We ran DFT (PBEsol) on TiLaO<sub>2</sub>S [P4/mmm, no. 123] and found that its density of states within about 0.2 eV of the Fermi energy is 0.373 states/eV per atom.

We ran DFT (r2SCAN) on α-tin and found that its density of states within about 0.2 eV of the Fermi energy is 0.023 states/eV per atom.